Computed values

[harmonic transition-state theory on optB88-vdW//rev-vdW-DF2] reaction Al(acac)* → Al* + acac* on Al-terminated θ-CuAl2(001), acac: acetylacetonate (remark: the same calculation in rev-vdW-DF2 missed its lab check on barriers; the surface itself rearranges; DFT didn't follow the whole path): log10 of the forward rate constant in s⁻¹ (200 °C) = 6.2, log10 of the forward rate constant in s⁻¹ (300 °C) = 7.4, log10 of the forward rate constant in s⁻¹ (400 °C) = 8.3, log10 of the backward rate constant in s⁻¹ (300 °C, per site at unit coverages) = 4.3
[harmonic transition-state theory on rev-vdW-DF2] reaction C2H2* → 2 CH* on Ni/Si-terminated NiSi(010) (axes b < a < c) (remark: this method missed its lab check on barriers; the barrier may be too low, as DFT didn't follow the whole path): log10 of the forward rate constant in s⁻¹ (200 °C) = 1.5, log10 of the forward rate constant in s⁻¹ (300 °C) = 3.5, log10 of the forward rate constant in s⁻¹ (400 °C) = 4.9, log10 of the backward rate constant in s⁻¹ (300 °C, per site at unit coverages) = 2.8, log10 of the reaction probability per collision from the gas (300 °C) = 0.0
[harmonic transition-state theory on rev-vdW-DF2] reaction C₂H₄* + O* → CH₂CH* + OH* on the Ru(101̄5) surface (remark: this method missed its lab check on barriers): log10 of the forward rate constant in s⁻¹ (200 °C, per site at unit coverages) = -3.6, log10 of the forward rate constant in s⁻¹ (300 °C, per site at unit coverages) = -0.7, log10 of the forward rate constant in s⁻¹ (400 °C, per site at unit coverages) = 1.4, log10 of the backward rate constant in s⁻¹ (300 °C, per site at unit coverages) = 1.3
[harmonic transition-state theory on optB88-vdW//rev-vdW-DF2] the reaction Ti(NH3)Cl* → Ti(HCl)(NH2)* on N/Ti-terminated TiN(100) (remark: the same calculation in rev-vdW-DF2 missed its lab check on barriers): log10 of the forward rate constant in s⁻¹ (200 °C) = -5.1, log10 of the forward rate constant in s⁻¹ (300 °C) = -1.9, log10 of the forward rate constant in s⁻¹ (400 °C) = 0.4, log10 of the backward rate constant in s⁻¹ (300 °C) = 10.1
[harmonic transition-state theory on r2SCAN+rVV10//rev-vdW-DF2] reaction RhCp(CO)2* → RhCp(CO)* + CO* on Rh(111) precovered with 10.2 O per nm², 1.57 nm² cell (remark: the same calculation in rev-vdW-DF2 missed its lab check on clean surfaces' barriers; the slab's lower magnetic state isn't used; may be too fast, as any rise to the separated fragments isn't counted): log10 of the forward rate constant in s⁻¹ (200 °C) = 10.0, log10 of the forward rate constant in s⁻¹ (300 °C) = 10.4, log10 of the forward rate constant in s⁻¹ (400 °C) = 10.7, log10 of the reaction probability per collision from the gas (300 °C, if the layer doesn't block it) = 0.0
[harmonic transition-state theory on rev-vdW-DF2] the reaction WF* → W* + F* on W(110) (remark: this method missed its lab check on barriers): log10 of the forward rate constant in s⁻¹ (200 °C) = 2.4, log10 of the forward rate constant in s⁻¹ (300 °C) = 4.1, log10 of the forward rate constant in s⁻¹ (400 °C) = 5.4, log10 of the backward rate constant in s⁻¹ (300 °C, per site at unit coverages) = 9.8
[harmonic transition-state theory on optB88-vdW//rev-vdW-DF2] reaction Ta(C₂H₅)Br₄* + H* → TaBr₄* + C₂H₆* on Al-terminated Al₃Ta(110) (remark: the same calculation in rev-vdW-DF2 missed its lab check on barriers; a lower minimum lies just before the saddle): log10 of the forward rate constant in s⁻¹ (200 °C, per site at unit coverages) = 9.5, log10 of the forward rate constant in s⁻¹ (300 °C, per site at unit coverages) = 10.1, log10 of the forward rate constant in s⁻¹ (400 °C, per site at unit coverages) = 10.6
[harmonic transition-state theory on r2SCAN+rVV10//rev-vdW-DF2] reaction Al(dmap)(CH3)2* → Al(dmap)(CH3)* + CH3* on Al/Ni-terminated NiAl(110), dmap: 1-dimethylamino-2-propoxide (remark: the same calculation in rev-vdW-DF2 missed its lab check on barriers): log10 of the forward rate constant in s⁻¹ (200 °C) = 7.7, log10 of the forward rate constant in s⁻¹ (300 °C) = 8.4, log10 of the forward rate constant in s⁻¹ (400 °C) = 8.9, log10 of the backward rate constant in s⁻¹ (300 °C, per site at unit coverages) = 5.9, log10 of the reaction probability per collision from the gas (300 °C) = 0.0
[harmonic transition-state theory on optB88-vdW//rev-vdW-DF2] dissociation of adsorbed SiF₂I into adsorbed SiFI and adsorbed F on the Si-terminated (021) surface of C49-TiSi₂ (indexed with a < c < b) (remark: the same calculation in rev-vdW-DF2 missed its lab check on barriers; a pose with a barely broken bond is lower): log10 of the forward rate constant in s⁻¹ (200 °C) = 5.2, log10 of the forward rate constant in s⁻¹ (300 °C) = 6.5, log10 of the forward rate constant in s⁻¹ (400 °C) = 7.4
[harmonic transition-state theory on rev-vdW-DF2] reaction Mo((CH3)3CN)2* → Mo((CH3)3CN)* + (CH3)3CN* on Si-terminated Mo3Si(110) (remark: this method missed its lab check on barriers): log10 of the forward rate constant in s⁻¹ (200 °C) = -0.3, log10 of the forward rate constant in s⁻¹ (300 °C) = 1.9, log10 of the forward rate constant in s⁻¹ (400 °C) = 3.4, log10 of the backward rate constant in s⁻¹ (300 °C, per site at unit coverages) = 4.4
[harmonic transition-state theory on r2SCAN+rVV10//rev-vdW-DF2] Mo(110) surface reaction step Zn(C₂H₅)₂(s) + MoO₂Br₂(s) → Zn(C₂H₅)₂Br(s) + MoO₂Br(s), with (s) denoting an adsorbed surface species (remark: the same calculation in rev-vdW-DF2 missed its lab check on barriers; no saddle, and the path may rise further; a reactant or product has no intact minimum): log10 of the forward rate constant in s⁻¹ (200 °C, per site at unit coverages) = 4.1, log10 of the forward rate constant in s⁻¹ (300 °C, per site at unit coverages) = 5.4, log10 of the forward rate constant in s⁻¹ (400 °C, per site at unit coverages) = 6.4
[harmonic transition-state theory on optB88-vdW//rev-vdW-DF2] CH₃N(CH)CH₂(a) → CH₃NCH(a) + CH₂(a) on the copper (111) surface (remark: the same calculation in rev-vdW-DF2 missed its lab check on barriers): log10 of the forward rate constant in s⁻¹ (200 °C) = -0.6, log10 of the forward rate constant in s⁻¹ (300 °C) = 1.8, log10 of the forward rate constant in s⁻¹ (400 °C) = 3.5, log10 of the backward rate constant in s⁻¹ (300 °C, per site at unit coverages) = 4.7
[harmonic transition-state theory on RPBE//rev-vdW-DF2] reaction Mo(CO)* → Mo* + CO* on Mo/N-terminated β-Mo2N(001) (remark: an earlier saddle may be higher): log10 of the forward rate constant in s⁻¹ (200 °C) = 9.0, log10 of the forward rate constant in s⁻¹ (300 °C) = 9.7, log10 of the forward rate constant in s⁻¹ (400 °C) = 10.3, log10 of the backward rate constant in s⁻¹ (300 °C, per site at unit coverages) = 10.6
[harmonic transition-state theory on rev-vdW-DF2] MoOCl₂(ads) → MoCl₂(ads) + O(ads) on Si-terminated tetragonal MoSi₂(112) (remark: this method missed its lab check on barriers): log10 of the forward rate constant in s⁻¹ (200 °C) = 9.9, log10 of the forward rate constant in s⁻¹ (300 °C) = 10.4, log10 of the forward rate constant in s⁻¹ (400 °C) = 10.7, log10 of the backward rate constant in s⁻¹ (300 °C, per site at unit coverages) = 5.2
[harmonic transition-state theory on optB88-vdW//rev-vdW-DF2] *Ta(CH₃O)₄ → *Ta(CH₃O)₃ + *CH₃O on the Si-terminated (101̄2) facet of TaSi₂ (remark: the same calculation in rev-vdW-DF2 missed its lab check on barriers): log10 of the forward rate constant in s⁻¹ (200 °C) = 3.5, log10 of the forward rate constant in s⁻¹ (300 °C) = 4.9, log10 of the forward rate constant in s⁻¹ (400 °C) = 5.8
[harmonic transition-state theory on RPBE//rev-vdW-DF2] surface decomposition of SiClN(CH₃)₂* to SiN(CH₃)₂* + Cl* on the Si termination of NiSi₂(111): log10 of the forward rate constant in s⁻¹ (200 °C) = 11.4, log10 of the forward rate constant in s⁻¹ (300 °C) = 11.9, log10 of the forward rate constant in s⁻¹ (400 °C) = 12.2, log10 of the backward rate constant in s⁻¹ (300 °C, per site at unit coverages) = 9.8